Computed values

According to r2SCAN+D3(BJ), AsBi4P (Cm) has a formation energy of 0.1 eV/atom.
At the r2SCAN+rVV10 level, Fe2Ni2Al (R-3m) shows a density of states within about 0.2 eV of the Fermi level of 0.793 states/eV per atom, a spin polarisation near the Fermi level of -61.71 % and a largest spin moment on one atom of 2.837 μB.
At the PET-MAD-S 1.6+D3(BJ) (machine-learned potential) level, AcZn2PN4 (I-42m) ((100) in-plane biaxial strain of +0.75%) shows a volume of 12 Å³/atom.
According to HSE06+D3, NO2 (Im-3) (under 4 GPa pressure) has a computed smallest direct gap of 4.463 eV.
According to LDA, cinnabar (HgS) (P3221) (+1.6% biaxial strain in the (11-20) plane) has an energy relative to the unstrained cell of 2.306 meV/atom and a mean in-plane stress, positive in tension of 1.014 GPa.
According to r²SCAN, SnGe2N4 (Imma) ((010) in-plane biaxial strain of +0.5%) has a longest distance from N to its first shell of neighbours of 2.145 Å and a strain normal to the (010) plane of -0.223 %.
At the mBJ level, PoO2 (Fm-3m) ((001) in-plane biaxial strain of +3%) shows a computed smallest direct gap of 3.024 eV.
At the r²SCAN level, Zn2Cd2Se3Te (Pm) shows a formation energy of -0.7 eV/atom.
At the SCAN level, Cs2CdHgSb2 (P-6m2) (lattice fixed to that of Rb2CdHgSb2) shows a density of states within about 0.2 eV of the Fermi level of 0.037 states/eV per atom.
According to r²SCAN, KSrHgSb (F-43m) has an electron effective mass of 0.22 m_e.
According to r²SCAN, NbRu5Si4 (P4/mmm) has a lowest optical phonon at the zone centre (negative if imaginary) of 28.97 cm⁻¹.
At the DD-r2SCANH level, CdMg4O5 (I-4m2) ([001]–[100] shear strain: +4.5%) shows a computed band gap of 4.9 eV.